When C1 N3 Ti8 (C222) ((001) plane strained biaxially by +1%) is calculated with DFT-PBE, the density of states N(E) averaged over approximately EF ± 0.4 eV is 0.502 states/eV per atom.
We ran DFT-PBEsol on Cd3BiO8 (R-3m) (remark: doubtful) and found that its density of states N(E) averaged over approximately EF ± 0.4 eV is 1.223 states/eV per atom.
When Co2 Ru1 Si8 Ti1 (P2/m) (external pressure of 4 GPa) is calculated with DFT-r2SCAN, the density of states N(E) averaged over approximately EF ± 0.4 eV is 0.320 states/eV per atom.
We ran DFT-PBE on WMo2VO8 (Pmm2) (remark: doubtful) and found that its density of states N(E) averaged over approximately EF ± 0.4 eV is 0.170 states/eV per atom.
When ReMoO5 (Cc) (-1% biaxial strain in the (100) plane) is calculated with WC, the density of states N(E) averaged over approximately EF ± 0.4 eV is 0.361 states/eV per atom.
We ran DFT-PBEsol on Ag9In2Sn (P2/m) and found that its density of states N(E) averaged over approximately EF ± 0.4 eV is 0.293 states/eV per atom.
We ran r2SCAN+SOC on WMo3N4 (P63mc) and found that its density of states N(E) averaged over approximately EF ± 0.4 eV is 0.369 states/eV per atom.
When Mo1 O6 Re1 (P4/nmm) is calculated with DFT-r2SCAN, the density of states N(E) averaged over approximately EF ± 0.4 eV is 0.173 states/eV per atom.
When Mo3 Nb1 S8 (P-6m2) is calculated with GFN1-xTB (tight binding) (remark: doubtful: it relaxed to a cell whose proportions differ from the given one's by over 8%), the density of states N(E) averaged over approximately EF ± 0.4 eV is 0.227 states/eV per atom.
When Nb1 O8 Ta2 V1 (Cmmm) ((010) plane strained biaxially by -3%) is calculated with revPBE, the density of states N(E) averaged over approximately EF ± 0.4 eV is 0.422 states/eV per atom, the spin polarisation near the Fermi level is 30.02 % and the largest single-site spin moment (m_max) is 1.525 Bohr magnetons.
We ran DFT-PBE on gallium antimonide (GaSb) (Pmmn) (same cell size and shape as AlSb) and found that its density of states N(E) averaged over approximately EF ± 0.4 eV is 0.480 states/eV per atom.
We ran DFT-PBEsol on Mo1 O9 Te2 (P4/mmm) (same cell size and shape as W2MoO9) and found that its density of states N(E) averaged over approximately EF ± 0.4 eV is 0.176 states/eV per atom.
We ran DFT-r2SCAN on Ga3 La1 (Pm-3m) and found that its density of states N(E) averaged over approximately EF ± 0.4 eV is 0.460 states/eV per atom, its G_VRH is 34.53 GPa, its VRH-averaged elastic modulus E is 87.73 GPa, its elastic tensor component C11 is 112.3 GPa, its elastic tensor component C12 is 39.44 GPa and its elastic tensor component C44 is 33.32 GPa.
When CrS2 (Fd-3m) (spins alternating (001) planes) is calculated with DFT-PBEsol, the density of states N(E) averaged over approximately EF ± 0.4 eV is 0.714 states/eV per atom, the largest single-site spin moment (m_max) is 2.031 Bohr magnetons and the energy referenced to the state obtained from a ferromagnetic (FM) initial guess is -3.28 meV per Cr atom.
When Hf1 Nb3 Se8 (P-4m2) (external pressure of 1 GPa) is calculated with DFT-r2SCAN (remark: doubtful), the density of states N(E) averaged over approximately EF ± 0.4 eV is 0.829 states/eV per atom.
When Co1 Fe1 Ni2 Si8 (Cm) is calculated with DFT-PBE, the density of states N(E) averaged over approximately EF ± 0.4 eV is 0.307 states/eV per atom.
We ran DFT-PBEsol on chromium nitride (CrN) (I4/mmm) ((001) plane strained biaxially by -0.5%) (remark: doubtful) and found that its density of states N(E) averaged over approximately EF ± 0.4 eV is 0.647 states/eV per atom.
We ran GFN1-xTB (tight binding) on Mo2 Se8 Ta1 W1 (Pmm2) ((010) plane strained biaxially by +2.25%) and found that its density of states N(E) averaged over approximately EF ± 0.4 eV is 0.304 states/eV per atom, its strain energy per atom is 10.20 meV atom⁻¹ and its ⟨σ∥⟩ (tension positive) is 3.611 GPa.
When CoFe2O4 (Fd-3m) (at 5 GPa) is calculated with DFT-PBE, the density of states N(E) averaged over approximately EF ± 0.4 eV is 1.167 states/eV per atom, the spin polarisation near the Fermi level is -29.09 % and the largest single-site spin moment (m_max) is 1.292 Bohr magnetons.
We ran DFT-PBE on Mo3 S8 Ta1 (Pmm2) and found that its density of states N(E) averaged over approximately EF ± 0.4 eV is 0.222 states/eV per atom.
When TiSSe (P3m1) is calculated with DFT (LDA), the density of states N(E) averaged over approximately EF ± 0.4 eV is 0.298 states/eV per atom.
When Co9 Nb1 Ta1 Ti1 (P4mm) ((001) plane strained biaxially by +1.6%) is calculated with DFT-PBE, the density of states N(E) averaged over approximately EF ± 0.4 eV is 1.139 states/eV per atom.
We ran DFT-PBE on La1 Na1 O4 V1 (I4mm) (NSP calculation) (remark: doubtful) and found that its density of states N(E) averaged over approximately EF ± 0.4 eV is 0.462 states/eV per atom.
We ran DFT-r2SCAN on Mg1 O8 Ti4 (R-3m) and found that its density of states N(E) averaged over approximately EF ± 0.4 eV is 0.321 states/eV per atom.
When Mo1 Se8 Ti1 W2 (Pmm2) (external pressure of 1.5 GPa) is calculated with r2SCAN+D3(BJ), the density of states N(E) averaged over approximately EF ± 0.4 eV is 0.244 states/eV per atom.
We ran SCAN on ZrTiGe2 (Pmma) (-1% biaxial strain in the (001) plane) and found that its density of states N(E) averaged over approximately EF ± 0.4 eV is 0.439 states/eV per atom.
We ran DFT-PBE on Al4 C6 Ta3 (R-3m) (same cell size and shape as Al4Hf3C6) and found that its density of states N(E) averaged over approximately EF ± 0.4 eV is 0.215 states/eV per atom.
When Al2 Ga4 N3 P1 Sb2 (Pm) (uniaxially strained by +0.8% along [001]) is calculated with DFT-PBEsol, the density of states N(E) averaged over approximately EF ± 0.4 eV is 0.222 states/eV per atom and the stress along the uniaxial loading direction (positive for tension) is 0.935 GPa.
When Ge3 W5 (P6_3/mcm) is calculated with RPBE, the density of states N(E) averaged over approximately EF ± 0.4 eV is 0.687 states/eV per atom.
We ran DFT-PBE on Ta3AlC2 (P63/mmc) (+2.4% biaxial strain in the (10-10) plane, other dimensions held) and found that its density of states N(E) averaged over approximately EF ± 0.4 eV is 0.233 states/eV per atom, its strain energy per atom is 24.02 meV atom⁻¹ and its ⟨σ∥⟩ (tension positive) is 11.40 GPa.
When Nb1 O8 Si2 Zr1 (I-4m2) ((110) plane strained biaxially by -1.5%) is calculated with DFT-PBEsol (remark: doubtful), the density of states N(E) averaged over approximately EF ± 0.4 eV is 0.229 states/eV per atom.
We ran DFT (LDA) on Al2 B3 N6 Sc1 (P-6m2) and found that its density of states N(E) averaged over approximately EF ± 0.4 eV is 0.135 states/eV per atom.